Relaxed structures from a DFT study of a Ga vacancy near the interface of Al2O3 on As-terminated In0.5Ga0.5As(001)

They can include metastable forms and reference structures, such as a clean host or a free molecule. Learned potentials proposed many of the starting structures, and made any amorphous part.

A periodic cell (Al58As56Ga23H4In24O81, charge +2, net moment 1 μB), relaxed in r2SCAN:
246
Lattice="11.849 0 0 0 11.7451 0 -0.5169 -0.4714 31.2563" pbc="T T T"
As 7.971 2.061 0.23
As 4.16 4.714 0.214
As 0.949 0.732 0.269
As 8.19 7.727 0.286
As 10.717 4.886 0.427
H 5.253 5.762 0.367
As 0.732 6.554 0.489
As 9.649 9.714 0.631
As 4.03 9.939 0.648
In 0.01 2.8 1.579
Ga 8.587 0.031 1.745
In 5.804 2.995 1.677
In 6.019 8.649 1.705
Ga 2.68 11.685 1.751
Ga 2.65 5.713 1.892
Ga 9.094 5.966 1.909
In 11.733 8.646 1.888
As 4.22 1.408 3.089
As 10.148 1.42 3.109
As 7.471 4.452 3.117
As 4.2 7.245 3.142
As 1.482 4.145 3.325
As 1.49 10.146 3.286
As 7.388 10.222 3.285
As 10.228 7.327 3.547
Ga 8.777 2.868 4.598
In 5.753 -0.04 4.682
Ga 2.949 2.809 4.725
In 5.823 5.796 4.673
Ga 2.893 8.697 4.707
In 11.683 11.671 4.656
In -0.034 5.692 4.808
Ga 8.78 8.802 4.827
As 1.521 1.339 6.12
As 7.429 1.399 6.103
As 4.289 4.293 6.172
As 10.125 4.256 6.169
As 1.559 7.229 6.189
As 7.407 7.263 6.18
As 4.226 10.187 6.159
As 10.18 10.226 6.233
Ga 2.846 -0.116 7.621
Ga 8.789 -0.051 7.622
In -0.061 2.819 7.611
Ga 2.917 5.765 7.632
Ga 8.808 5.78 7.629
In 5.881 2.832 7.659
In -0.067 8.695 7.665
In 5.827 8.73 7.652
As 4.235 1.35 9.071
As 10.201 1.355 9.075
As 1.529 4.311 9.072
As 7.485 4.307 9.111
As 4.26 7.22 9.085
As 10.202 7.199 9.138
As 1.52 10.181 9.12
As 7.458 10.195 9.077
In 5.841 -0.107 10.543
Ga 2.904 2.867 10.537
Ga 8.905 2.851 10.536
Ga 2.882 8.668 10.546
In -0.08 -0.096 10.593
In 5.817 5.729 10.574
Ga 8.802 8.701 10.552
In 0.001 5.753 10.66
As 7.482 1.403 11.918
As 1.485 1.456 12.026
As 4.23 4.285 12.038
As 7.409 7.23 12.001
As 4.29 10.099 11.962
As 10.192 10.137 12.026
As 10.262 4.222 12.11
As 1.7 7.173 12.112
Ga 2.867 -0.139 13.263
Ga 8.738 -0.11 13.394
In 5.942 2.875 13.443
Ga 8.77 5.712 13.387
In -0.026 8.622 13.469
In 5.712 8.533 13.567
In -0.123 2.688 13.743
As 3.792 6.994 14.627
As 4.413 1.143 14.664
As 7.472 10.125 14.807
As 1.523 10.277 14.81
As 10.14 7.084 14.855
As 7.37 4.449 15.002
As 9.963 1.269 15.053
As 1.097 3.547 16.006
Ga 2.943 8.768 16.125
Ga 3.324 2.525 16.254
In 5.443 5.779 16.343
Ga 8.862 8.694 16.26
In 5.788 11.422 16.33
In 11.564 11.403 16.389
Ga 8.638 2.917 16.459
In 11.503 5.752 16.686
As 1.498 1.355 17.422
As 6.605 7.914 17.451
As 0.842 7.967 17.488
H 8.454 0.352 17.776
As 7.305 1.345 17.784
As 4.714 3.673 17.793
As 4.695 9.508 17.771
As 10.698 9.426 17.915
As 9.865 4.492 18.298
H 1.199 7.78 18.951
Al 2.965 3.969 19.364
O 1.353 4.662 19.749
O 9.571 -0.271 19.751
O 6.796 5.904 19.829
Al -0.239 3.776 19.871
Al 6.848 7.833 19.886
Al 1.477 1.132 19.976
O -0.097 1.986 19.999
Al 8.545 5.704 19.984
O 6.884 9.61 20.149
O 4.483 0.314 20.243
Al 7.389 1.729 20.22
O 2.73 2.433 20.392
O 8.713 7.481 20.388
Al 10.329 1.044 20.513
O 9.057 2.315 20.548
O 3.753 5.148 20.548
Al 8.287 10.646 20.515
Al 5.597 10.814 20.645
O 5.998 2.743 20.732
Al 4.403 1.906 20.78
Al 5.394 5.757 20.879
O 7.087 0.145 20.979
Al 2.074 5.827 21.036
O 1.132 -0.155 21.1
O 5.38 7.528 21.074
O 2.581 7.506 21.407
O 11.077 3.883 21.604
O 8.657 4.955 21.61
O 0.328 6.399 21.6
Al 9.807 8.224 21.643
O -0.342 8.904 21.801
O 9.079 9.843 21.877
Al 9.266 3.331 22.025
Al 4.076 8.324 22.015
O 4.694 10.039 22.025
O 10.489 0.73 22.281
Al 0.639 10.422 22.278
O 6.154 5.125 22.405
Al 1.034 7.866 22.377
O 4.271 2.648 22.483
Al 6.084 3.321 22.465
O 1.917 4.773 22.522
Al 0.109 5.012 22.636
O 7.721 2.566 22.657
Al 2.663 3.271 22.931
Al 7.852 5.901 22.922
O 9.257 7.142 22.979
O 1.91 9.416 22.997
Al 9.716 10.814 23.209
Al 11.356 1.854 23.355
O 1.202 2.404 23.359
Al 4.754 10.965 23.592
O 5.841 0.748 23.718
O 10.04 3.003 23.683
O 4.05 7.712 23.72
O 11.409 10.717 23.774
O 8.445 -0.004 23.989
Al 7.44 1.445 23.987
O 3.494 0.495 24.148
O 1.171 7.336 24.095
O 7.049 7.082 24.201
O 6.008 3.154 24.306
O 11.397 5.173 24.333
O 8.242 4.854 24.389
O 6.105 10.016 24.381
Al 4.595 1.911 24.468
O 9.048 9.423 24.529
Al 8.785 7.7 24.613
Al 2.531 8.576 24.568
O 3.189 3.292 24.687
Al 5.356 7.182 24.773
Al 9.895 4.308 24.906
O 3.733 9.947 24.863
O -0.118 1.371 25.038
Al 7.7 10.428 24.964
Al 6.618 4.598 25.114
Al 1.445 2.336 25.274
O 5.076 5.485 25.292
Al 0.758 6.115 25.32
Al -0.175 -0.339 25.377
Al 2.984 -0.331 25.696
O 7.865 1.641 25.779
Al 3.572 4.62 25.852
O 2.409 5.871 25.94
O 1.312 10.702 25.943
O 9.541 6.936 25.952
Al 5.301 9.83 26
O 2.416 1.261 26.317
O 4.912 1.92 26.282
O 0.917 3.627 26.289
O 5.31 8.071 26.317
O 9.814 3.439 26.438
O 2.205 8.409 26.35
O 10.268 -0.027 26.465
Al 9.514 1.631 26.559
O 7.096 10.229 26.601
Al 6.533 2.285 26.762
O 6.778 4.051 26.756
O 0.255 6.692 26.926
O 4.386 11.073 26.899
Al 10.535 7.522 27.258
O 11.119 9.211 27.286
Al 1.104 9.518 27.365
O 3.489 3.824 27.469
Al 2.103 6.934 27.491
Al 3.474 2.004 27.557
Al 1.062 3.616 28.015
Al 5.186 7.569 28.038
Al 10.595 10.79 27.986
O 3.808 6.481 28.242
O 9.363 1.883 28.338
Al 9.662 3.664 28.278
Al 7.672 9.975 28.264
O 6.88 1.973 28.425
Al 6.732 4.799 28.353
O 6.568 6.538 28.442
O 8.391 8.417 28.36
O 0.43 11.099 28.4
O 1.835 2.1 28.651
O 11.31 4.06 28.71
O 1.649 5.257 28.714
O 1.745 8.399 28.712
O 9.029 11.069 28.736
Al 4.734 11.191 28.658
O 8.437 4.86 28.774
O 10.303 6.715 28.846
O 4.677 9.095 28.795
O 4.429 1.298 28.923
Al 3.596 4.851 28.988
O 6.524 11.125 29.023
Al 8.414 6.813 29.09
Al 7.994 0.768 29.193
O 5.405 4.049 29.224
O 2.943 10.991 29.181
Al 1.529 0.427 29.361
Al -0.129 5.692 29.362
Al 3.046 9.234 29.568
Al 5.661 2.311 29.703
H 9.552 9.41 30.453

A periodic cell (Al58As56Ga23H4In24O81, charge +2, net moment 1 μB), relaxed in r2SCAN:
246
Lattice="11.849 0 0 0 11.7451 0 -0.5169 -0.4714 31.2563" pbc="T T T"
As 7.956 2.063 0.23
As 4.165 4.721 0.224
As 0.952 0.745 0.27
As 8.188 7.739 0.29
As 10.736 4.92 0.432
H 5.257 5.771 0.362
As 0.753 6.585 0.496
As 9.646 9.727 0.639
As 4.035 9.955 0.648
In 0.014 2.818 1.574
In 5.805 3.016 1.692
In 6.023 8.667 1.71
Ga 8.587 0.046 1.757
Ga 2.683 11.701 1.753
Ga 2.662 5.729 1.905
Ga 9.098 5.992 1.912
In 11.735 8.671 1.899
As 4.213 1.431 3.103
As 10.152 1.444 3.115
As 7.478 4.477 3.126
As 4.211 7.263 3.157
As 1.479 4.16 3.331
As 1.491 10.174 3.297
As 7.386 10.238 3.299
As 10.228 7.348 3.557
Ga 8.781 2.894 4.606
In 5.747 -0.019 4.689
In 11.69 -0.041 4.674
Ga 2.938 2.829 4.745
In 5.843 5.828 4.696
Ga 2.893 8.719 4.71
In -0.034 5.711 4.813
Ga 8.784 8.826 4.845
As 7.423 1.429 6.101
As 1.513 1.366 6.167
As 4.271 4.34 6.176
As 10.126 4.287 6.187
As 1.548 7.261 6.19
As 7.428 7.291 6.224
As 4.221 10.206 6.169
As 10.183 10.255 6.247
Ga 8.781 -0.017 7.621
In 5.867 2.873 7.636
Ga 2.903 5.815 7.641
Ga 2.845 -0.116 7.651
In -0.082 2.855 7.651
Ga 8.845 5.814 7.681
In -0.069 8.72 7.682
In 5.825 8.766 7.673
As 4.244 1.376 9.057
As 10.159 1.389 9.097
As 7.456 4.347 9.101
As 1.525 4.366 9.096
As 4.234 7.271 9.109
As 7.459 10.235 9.088
As 10.257 7.238 9.226
As 1.509 10.178 9.169
In 5.88 -0.026 10.549
Ga 2.867 2.848 10.506
Ga 8.843 2.896 10.539
In -0.116 -0.077 10.594
In 5.817 5.793 10.562
Ga 2.929 8.73 10.626
Ga 8.794 8.75 10.58
In 0.059 5.75 10.788
As 1.422 1.501 11.988
As 7.461 1.469 12.002
As 4.28 4.226 11.955
As 7.354 7.311 12.008
As 4.288 10.238 11.968
As 10.169 4.276 12.095
As 10.161 10.189 12.062
As 1.847 7.248 12.362
Ga 2.813 -0.046 13.263
Ga 8.696 5.779 13.38
Ga 8.778 -0.007 13.485
In -0.101 8.665 13.539
In 5.831 2.842 13.564
In 5.696 8.686 13.559
In -0.088 2.88 13.695
As 3.657 7.142 14.483
As 4.146 1.275 14.806
As 1.405 10.403 14.791
As 10.028 7.135 14.876
As 7.399 10.279 14.861
As 7.313 4.479 15.001
As 10.061 1.425 15.105
As 1.479 4.387 15.105
Ga 2.772 8.856 16.083
Ga 8.751 8.751 16.248
Ga 2.736 2.655 16.285
In 5.341 5.726 16.345
In 5.611 -0.228 16.359
Ga 8.632 2.982 16.499
In 11.539 5.696 16.506
In 11.526 11.475 16.517
As 6.46 7.923 17.39
As 0.721 7.968 17.426
H 8.382 0.367 17.725
As 1.766 0.834 17.663
As 4.504 3.597 17.657
As 4.55 9.523 17.731
As 7.253 1.381 17.768
As 10.588 9.421 17.897
As 9.936 4.493 18.257
H 1.136 7.805 18.876
Al 2.975 3.94 19.401
O 9.564 -0.273 19.717
O 1.363 4.629 19.75
O 6.812 5.877 19.781
Al 6.835 7.809 19.838
Al -0.208 3.715 19.859
O -0.032 1.92 19.96
Al 8.568 5.684 19.955
Al 1.551 1.02 20.079
O 6.873 9.595 20.096
Al 7.407 1.714 20.207
O 4.472 0.285 20.285
O 8.704 7.465 20.363
Al 10.356 1.018 20.485
O 9.085 2.296 20.518
O 2.739 2.422 20.471
Al 8.289 10.625 20.474
O 3.77 5.127 20.551
O 6.004 2.733 20.711
Al 5.603 10.793 20.656
Al 4.424 1.883 20.8
Al 5.418 5.725 20.85
O 7.094 0.123 20.958
Al 2.082 5.807 21.033
O 5.394 7.497 21.05
O 1.151 -0.173 21.259
O 2.586 7.482 21.413
O 11.1 3.828 21.588
O 8.681 4.931 21.583
O 0.335 6.361 21.595
Al 9.798 8.206 21.629
O -0.349 8.864 21.835
O 9.074 9.829 21.847
Al 9.283 3.299 22.002
Al 4.094 8.281 22.012
O 4.707 9.998 22.027
O 10.485 0.698 22.26
O 6.179 5.102 22.379
Al 1.035 7.819 22.396
Al 0.625 10.367 22.357
O 4.309 2.621 22.501
Al 6.105 3.303 22.453
O 1.933 4.742 22.511
O 7.731 2.529 22.623
Al 0.126 4.966 22.624
Al 2.674 3.231 22.895
Al 7.869 5.872 22.904
O 9.249 7.123 22.963
O 1.897 9.36 23.043
Al 9.7 10.797 23.193
Al 11.366 1.811 23.337
O 1.206 2.385 23.347
Al 4.754 10.933 23.594
O 5.848 0.717 23.719
O 10.045 2.96 23.663
O 4.065 7.679 23.72
O 11.378 10.691 23.804
O 8.441 -0.02 23.987
Al 7.441 1.434 23.983
O 3.5 0.468 24.142
O 1.19 7.263 24.103
O 7.055 7.037 24.205
O 6.046 3.125 24.3
O 11.401 5.128 24.317
O 8.261 4.821 24.369
O 6.102 9.983 24.382
Al 4.603 1.89 24.453
O 9.029 9.4 24.508
Al 8.783 7.677 24.603
Al 2.54 8.524 24.58
O 3.194 3.271 24.668
Al 5.367 7.153 24.779
Al 9.906 4.26 24.886
O 3.73 9.918 24.867
O -0.108 1.354 25.03
Al 7.694 10.411 24.96
Al 6.64 4.581 25.108
Al 1.452 2.328 25.256
O 5.089 5.452 25.283
Al 0.777 6.036 25.327
Al -0.179 -0.35 25.392
Al 2.981 -0.351 25.69
O 7.867 1.621 25.779
Al 3.585 4.59 25.843
O 9.54 6.927 25.948
O 2.437 5.854 25.951
Al 5.297 9.807 26.002
O 1.309 10.692 25.955
O 2.417 1.25 26.303
O 4.912 1.913 26.271
O 0.927 3.637 26.265
O 5.311 8.046 26.321
O 9.821 3.412 26.429
O 2.203 8.39 26.358
O 10.268 -0.04 26.477
Al 9.507 1.61 26.566
O 7.091 10.218 26.601
Al 6.534 2.271 26.756
O 6.792 4.037 26.753
O 0.265 6.653 26.918
O 4.385 11.06 26.895
Al 10.555 7.492 27.243
O 11.12 9.188 27.286
Al 1.104 9.503 27.37
Al 3.472 1.987 27.546
O 3.488 3.806 27.467
Al 2.107 6.917 27.493
Al 1.063 3.608 28
Al 5.188 7.554 28.045
Al 10.588 10.764 27.992
O 9.355 1.874 28.342
Al 9.661 3.652 28.267
O 3.808 6.469 28.256
Al 7.66 9.968 28.267
O 6.873 1.959 28.421
Al 6.733 4.781 28.354
O 6.568 6.518 28.447
O 8.367 8.411 28.379
O 0.42 11.078 28.41
O 1.824 2.085 28.632
O 11.31 4.046 28.698
O 1.65 5.236 28.72
O 1.743 8.383 28.717
O 9.021 11.059 28.738
Al 4.727 11.178 28.655
O 8.44 4.845 28.775
O 10.303 6.702 28.839
O 4.674 9.083 28.795
O 4.421 1.285 28.918
Al 3.592 4.836 28.987
O 6.515 11.118 29.026
Al 8.413 6.803 29.088
Al 7.988 0.76 29.195
O 5.401 4.033 29.221
O 2.934 10.978 29.173
Al 1.521 0.417 29.354
Al -0.137 5.672 29.375
Al 3.043 9.223 29.57
Al 5.654 2.295 29.698
H 9.549 9.426 30.461

A periodic cell (Al58As56Ga23H4In24O81, charge +3), relaxed in r2SCAN:
246
Lattice="11.849 0 0 0 11.7451 0 -0.5169 -0.4714 31.2563" pbc="T T T"
As 0.918 0.729 0.242
As 4.155 4.738 0.236
As 7.97 2.076 0.264
As 8.135 7.76 0.268
As 10.683 4.883 0.419
H 5.266 5.764 0.402
As 0.709 6.543 0.504
As 9.625 9.719 0.63
As 3.489 9.368 0.654
In -0.016 2.786 1.538
In 5.831 8.754 1.523
Ga 2.676 11.495 1.588
Ga 8.55 0.025 1.732
In 5.75 2.97 1.669
Ga 2.651 5.758 1.911
Ga 9.034 5.974 1.864
In 11.728 8.654 1.861
As 4.138 1.335 2.988
As 10.116 1.417 3.089
As 7.422 4.442 3.097
As 4.227 7.236 3.171
As 7.286 10.196 3.196
As 1.448 4.141 3.282
As 1.432 10.164 3.293
As 10.179 7.329 3.499
Ga 8.727 2.862 4.535
In 5.698 -0.039 4.593
Ga 2.89 2.754 4.629
Ga 2.855 8.683 4.64
In 11.626 11.659 4.623
In 11.758 5.681 4.732
In 5.764 5.76 4.652
Ga 8.697 8.793 4.728
As 7.369 1.389 6.049
As 1.467 1.329 6.087
As 4.216 4.237 6.116
As 10.064 4.265 6.118
As 1.501 7.221 6.125
As 7.348 7.259 6.126
As 4.172 10.207 6.11
As 10.083 10.223 6.168
Ga 8.717 -0.054 7.548
In 11.711 2.804 7.517
Ga 2.849 5.736 7.517
Ga 8.735 5.789 7.54
In 11.72 8.704 7.538
Ga 2.813 -0.099 7.565
In 5.813 2.812 7.574
In 5.786 8.758 7.557
As 10.11 1.369 9.023
As 1.457 4.297 8.984
As 7.385 4.321 9.036
As 4.202 7.219 8.967
As 10.108 7.252 9.033
As 1.463 10.177 9.037
As 7.386 10.217 9.043
As 4.198 1.364 9.065
Ga 8.751 2.839 10.435
Ga 2.832 2.888 10.434
In -0.149 5.736 10.431
Ga 2.891 8.697 10.393
In -0.139 -0.095 10.468
In 5.825 -0.071 10.525
In 5.801 5.831 10.455
Ga 8.761 8.753 10.474
As 1.501 1.418 11.937
As 1.483 7.237 11.851
As 7.403 7.247 11.941
As 4.245 10.099 11.896
As 7.405 1.462 11.986
As 10.113 4.275 11.954
As 4.201 4.352 11.958
As 10.14 10.2 11.978
Ga 2.831 -0.195 13.236
In 11.498 2.57 13.317
Ga 8.803 -0.001 13.412
As 2.584 5.635 13.364
Ga 8.664 5.681 13.354
In -0.128 8.653 13.391
In 5.822 8.68 13.439
In 5.805 2.885 13.519
As 4.227 1.166 14.707
As 4.03 7.099 14.719
As 9.983 7.173 14.741
As 1.425 10.245 14.718
As 7.473 10.27 14.811
As 7.353 4.406 15.022
As 10.15 1.372 15.186
Ga 2.906 8.866 16.078
Ga 8.769 8.762 16.238
In 5.755 -0.245 16.342
In 5.511 5.72 16.423
Ga 8.637 2.907 16.493
In -0.077 11.459 16.549
Ga 3.153 1.919 16.701
In 11.008 6.209 16.882
As 6.583 7.927 17.444
As 0.845 8.049 17.502
As 4.47 3.617 17.671
As 4.641 9.541 17.716
H 8.437 0.353 17.811
As 2.126 0.153 17.91
As 7.305 1.365 17.856
As 10.624 9.452 17.898
As 9.893 4.43 18.343
H 1.155 7.823 18.967
Al 2.989 3.955 19.435
O 9.642 -0.262 19.739
O 1.385 4.662 19.757
O 6.829 5.912 19.814
O 0.005 1.948 19.91
Al -0.156 3.734 19.915
Al 6.882 7.855 19.894
Al 8.569 5.708 20.03
Al 1.56 1.012 20.082
O 6.925 9.642 20.131
O 4.578 0.313 20.31
Al 7.451 1.772 20.365
O 2.764 2.411 20.399
O 8.746 7.486 20.393
Al 10.415 1.043 20.517
O 9.15 2.343 20.522
O 3.795 5.166 20.536
Al 8.358 10.658 20.509
O 6.008 2.78 20.721
Al 4.435 1.908 20.815
Al 5.688 10.839 20.755
Al 5.433 5.771 20.884
O 7.181 0.151 21.035
Al 2.112 5.84 21.052
O 5.419 7.545 21.064
O 1.118 -0.108 21.321
O 2.617 7.516 21.412
O 11.142 3.851 21.621
O 8.703 4.95 21.633
O 0.365 6.383 21.601
Al 9.834 8.225 21.678
O -0.319 8.886 21.847
O 9.115 9.85 21.879
Al 9.323 3.319 22.043
Al 4.114 8.324 22.04
O 4.742 10.032 22.064
O 10.495 0.767 22.29
O 6.193 5.138 22.398
Al 1.066 7.848 22.404
Al 0.636 10.397 22.399
O 4.299 2.676 22.494
Al 6.099 3.341 22.471
O 1.973 4.779 22.52
O 7.734 2.526 22.574
Al 0.164 5.001 22.662
Al 2.7 3.288 22.989
Al 7.882 5.899 22.957
O 9.27 7.148 22.996
O 1.929 9.388 23.041
Al 9.701 10.81 23.249
Al 11.384 1.853 23.384
O 1.217 2.455 23.398
Al 4.767 10.969 23.634
O 5.855 0.758 23.711
O 10.05 3.002 23.702
O 4.089 7.702 23.731
O 11.383 10.717 23.828
O 8.447 0.02 24.008
Al 7.446 1.476 24.001
O 1.212 7.286 24.099
O 3.516 0.506 24.169
O 7.073 7.079 24.218
O 6.083 3.142 24.3
O 11.425 5.16 24.343
O 8.267 4.84 24.402
O 6.123 10.035 24.415
Al 4.625 1.912 24.502
O 9.037 9.439 24.531
Al 8.795 7.715 24.635
Al 2.564 8.554 24.59
O 3.241 3.305 24.716
Al 5.385 7.178 24.805
Al 9.924 4.308 24.937
O 3.75 9.949 24.879
Al 7.708 10.459 25.004
O -0.085 1.37 25.057
Al 6.654 4.588 25.151
Al 1.458 2.346 25.31
O 5.114 5.473 25.3
Al -0.171 -0.331 25.426
Al 0.791 6.087 25.351
Al 2.999 -0.325 25.718
O 7.875 1.653 25.801
Al 3.609 4.628 25.894
O 1.331 10.714 25.946
O 2.449 5.881 25.963
O 9.565 6.939 25.953
Al 5.316 9.834 26.035
O 2.442 1.276 26.335
O 4.941 1.939 26.298
O 0.943 3.659 26.302
O 5.326 8.075 26.336
O 2.216 8.412 26.343
O 10.268 -0.008 26.493
O 9.833 3.442 26.466
Al 9.512 1.643 26.606
O 7.108 10.243 26.634
Al 6.554 2.285 26.809
O 6.799 4.051 26.788
O 0.273 6.692 26.935
O 4.405 11.094 26.909
Al 10.554 7.531 27.266
O 11.127 9.227 27.272
Al 1.117 9.527 27.364
O 3.513 3.833 27.501
Al 2.124 6.958 27.51
Al 3.487 2.014 27.59
Al 1.083 3.635 28.037
Al 10.606 10.794 28.012
Al 5.199 7.592 28.07
Al 9.68 3.679 28.321
O 3.826 6.498 28.258
Al 7.686 9.984 28.297
O 9.373 1.899 28.378
Al 6.747 4.818 28.383
O 8.415 8.429 28.359
O 0.447 11.108 28.386
O 6.899 1.98 28.465
O 6.582 6.555 28.45
O 1.847 2.112 28.66
O 11.333 4.08 28.725
O 1.67 5.274 28.732
O 1.755 8.419 28.685
Al 4.745 11.192 28.68
O 8.454 4.881 28.789
O 4.692 9.132 28.797
O 9.043 11.08 28.763
O 4.451 1.31 28.941
O 10.324 6.732 28.856
Al 3.609 4.876 29.018
Al 8.433 6.832 29.112
O 6.54 11.136 29.055
Al 8.003 0.771 29.239
O 2.958 11.014 29.194
O 5.423 4.066 29.253
Al 1.536 0.432 29.366
Al -0.107 5.716 29.373
Al 3.046 9.253 29.595
Al 5.67 2.327 29.733
H 9.534 9.431 30.457

A periodic cell (Al58As56Ga23H4In24O81, charge +3), relaxed in r2SCAN:
246
Lattice="11.849 0 0 0 11.7451 0 -0.5169 -0.4714 31.2563" pbc="T T T"
As 7.954 2.067 0.229
As 4.125 4.692 0.177
As 0.608 6.521 0.231
As 8.302 7.783 0.223
As 0.946 0.714 0.298
As 10.642 4.812 0.323
H 5.21 5.741 0.363
As 9.732 9.782 0.617
As 3.77 9.53 0.923
In 6.218 8.852 1.466
In 0.01 2.825 1.566
In 5.713 2.972 1.623
Ga 8.607 0.078 1.747
Ga 2.479 5.766 1.667
In 11.77 8.575 1.801
Ga 9.119 5.945 1.856
Ga 2.584 11.613 1.852
As 3.897 7.625 2.612
As 7.42 4.462 3.014
As 4.173 1.383 3.071
As 10.12 1.502 3.104
As 1.473 4.228 3.264
As 1.288 10.19 3.344
As 7.402 10.276 3.28
As 10.213 7.333 3.492
Ga 8.728 2.917 4.591
Ga 2.773 8.754 4.626
In 5.716 -0.025 4.678
In 11.583 0.041 4.721
Ga 2.904 2.841 4.66
In -0.073 5.706 4.786
In 6.019 5.729 4.792
Ga 8.808 8.839 4.788
As 1.505 1.393 6.132
As 7.38 1.44 6.076
As 4.218 4.378 6.106
As 1.519 7.262 6.142
As 4.164 10.173 6.098
As 10.083 4.297 6.16
As 7.424 7.369 6.219
As 10.134 10.268 6.256
Ga 8.724 -0.004 7.624
In -0.103 2.867 7.62
In 5.838 2.893 7.619
Ga 2.843 5.828 7.628
Ga 2.832 11.619 7.61
Ga 8.807 5.818 7.663
In -0.066 8.747 7.652
In 5.737 8.775 7.667
As 4.225 1.355 9.022
As 10.134 1.404 9.063
As 1.513 4.336 9.071
As 7.409 4.379 9.094
As 4.203 7.234 9.111
As 10.222 7.255 9.148
As 7.382 10.238 9.069
As 1.507 10.187 9.17
Ga 2.953 2.876 10.506
Ga 8.791 2.889 10.504
Ga 8.77 8.76 10.506
In -0.133 -0.045 10.571
In 5.83 -0.034 10.579
In 5.681 5.669 10.611
Ga 2.864 8.648 10.628
In -0.032 5.733 10.68
As 7.37 7.221 11.927
As 1.452 1.507 11.955
As 7.433 1.495 12.006
As 4.202 10.175 12.028
As 10.058 10.273 11.995
As 10.114 4.292 12.054
As 4.026 4.362 12.089
As 1.487 7.271 12.262
Ga 2.755 -0.044 13.341
In 6.199 9.081 13.278
In 5.729 2.914 13.402
Ga 8.695 5.774 13.436
Ga 8.874 0.155 13.489
In 11.579 8.787 13.483
In -0.025 2.989 13.579
As 2.802 6.449 14.297
As 4.135 1.346 14.767
As 1.358 10.324 14.778
As 9.978 7.211 14.883
As 7.328 4.367 14.982
As 7.505 10.517 14.974
As 10.264 1.486 15.14
As 1.39 4.542 15.252
Ga 2.58 8.525 15.911
Ga 8.789 8.855 16.265
In 5.429 -0.228 16.393
Ga 2.77 2.658 16.352
Ga 8.661 2.877 16.464
In -0.088 -0.186 16.633
In 11.385 5.853 16.638
In 5.823 5.54 16.807
As 6.54 7.976 17.391
As 0.639 8.046 17.527
As 4.426 9.33 17.513
H 8.326 0.25 17.705
As 2.12 0.718 17.749
As 7.237 1.306 17.768
As 4.537 3.495 17.785
As 10.563 9.551 17.939
As 9.889 4.459 18.285
H 1.088 7.867 18.963
Al 2.958 3.935 19.472
O 9.54 -0.228 19.726
O 1.354 4.647 19.781
O 6.783 5.891 19.778
Al -0.221 3.74 19.897
Al 6.826 7.846 19.859
O -0.048 1.951 19.981
Al 8.545 5.694 19.979
Al 1.528 1.053 20.075
O 6.847 9.633 20.114
Al 7.432 1.716 20.208
O 4.511 0.301 20.289
O 8.683 7.477 20.371
Al 10.356 1.04 20.506
O 9.093 2.325 20.537
Al 8.29 10.641 20.486
O 2.719 2.466 20.647
O 3.764 5.146 20.581
O 6.044 2.75 20.717
Al 5.632 10.838 20.744
Al 4.454 1.905 20.789
Al 5.409 5.744 20.887
O 7.121 0.146 21.016
Al 2.072 5.815 21.085
O 5.389 7.517 21.076
O 1.126 -0.161 21.249
O 2.573 7.488 21.46
O 11.096 3.855 21.625
O 8.662 4.936 21.598
Al 9.796 8.211 21.634
O 0.336 6.352 21.673
O -0.348 8.863 21.843
O 9.078 9.836 21.849
Al 9.29 3.314 22.031
Al 4.08 8.293 22.048
O 4.701 10.009 22.06
O 10.472 0.698 22.277
O 6.178 5.109 22.404
Al 0.633 10.371 22.353
O 4.366 2.593 22.517
Al 6.126 3.301 22.468
O 1.954 4.729 22.541
Al 1.015 7.821 22.452
O 7.749 2.537 22.655
Al 0.153 4.944 22.697
Al 2.676 3.163 22.782
Al 7.865 5.87 22.93
O 9.235 7.126 22.959
O 1.899 9.365 23.066
Al 9.713 10.815 23.187
O 1.203 2.374 23.321
Al 11.373 1.802 23.35
Al 4.754 10.927 23.627
O 5.863 0.693 23.743
O 10.062 2.963 23.692
O 4.052 7.681 23.755
O 11.384 10.682 23.807
O 8.447 -0.026 23.993
Al 7.452 1.429 23.998
O 3.502 0.447 24.162
O 7.055 7.033 24.242
O 1.127 7.313 24.189
O 6.058 3.111 24.323
Al 4.608 1.878 24.444
O 8.262 4.823 24.397
O 11.413 5.125 24.393
O 6.096 9.958 24.402
O 9.034 9.4 24.518
O 3.191 3.226 24.64
Al 8.796 7.679 24.598
Al 2.526 8.534 24.614
Al 5.36 7.151 24.808
Al 9.906 4.253 24.922
O 3.738 9.906 24.907
Al 7.693 10.406 24.949
O -0.062 1.325 25.018
Al 6.624 4.578 25.119
Al 1.499 2.302 25.235
O 5.063 5.445 25.289
Al -0.15 -0.37 25.394
Al 0.704 6.1 25.433
Al 2.985 -0.375 25.72
O 7.903 1.611 25.79
Al 3.541 4.562 25.811
O 9.631 6.945 25.905
O 2.386 5.829 25.977
Al 5.303 9.799 26.029
O 1.323 10.64 25.969
O 2.431 1.214 26.326
O 4.942 1.828 26.265
O 0.97 3.558 26.301
O 5.322 8.044 26.364
O 2.21 8.346 26.397
O 10.339 -0.014 26.523
O 9.824 3.409 26.466
Al 9.533 1.615 26.593
O 7.105 10.23 26.601
Al 6.551 2.245 26.744
O 6.777 4.017 26.759
O 4.345 10.973 26.991
O 0.233 6.615 27.147
Al 10.33 7.652 27.333
O 11.155 9.225 27.342
O 3.558 3.753 27.429
Al 1.141 9.467 27.415
Al 3.524 1.937 27.537
Al 2.193 6.887 27.526
Al 1.104 3.522 28.027
Al 10.689 10.824 28.041
Al 5.21 7.537 28.079
O 8.53 8.363 28.183
Al 7.751 9.939 28.224
Al 9.69 3.641 28.319
Al 6.743 4.765 28.349
O 3.867 6.422 28.255
O 6.901 1.895 28.403
O 9.394 1.856 28.382
O 6.611 6.521 28.456
O 0.546 11.053 28.459
O 1.898 2.034 28.687
O 11.353 4.068 28.652
O 1.749 5.168 28.674
O 9.083 11.034 28.749
Al 4.766 11.1 28.739
O 8.437 4.822 28.772
O 10.234 6.691 28.836
O 1.807 8.345 28.764
O 4.458 1.224 28.924
O 4.707 9.009 28.93
Al 3.627 4.772 28.951
Al -0.052 5.795 28.952
Al 8.415 6.772 29.065
O 6.577 11.025 29.054
Al 8.027 0.729 29.205
O 5.434 3.995 29.226
Al 1.628 0.376 29.451
O 3.045 10.901 29.454
Al 5.689 2.254 29.676
Al 3.081 9.117 29.713
H 9.624 9.499 30.439
